GeTe in R3m, polar rhombohedral structure, in uniaxial strain normal to (10-10), lateral lattice held
functional: DFT (r2SCAN)
in-plane normal stress along [-12-10] at maximum stress (tension positive): 0.99 GPa
in-plane normal stress perpendicular to [-12-10] at maximum stress (tension positive): 0.50 GPa
smallest germanium–tellurium separation at maximum stress between atoms that were neighbours at zero strain: 2.81 Å
maximum Ge–Te bond length at peak stress (bonds as defined in the unstrained crystal): 3.37 Å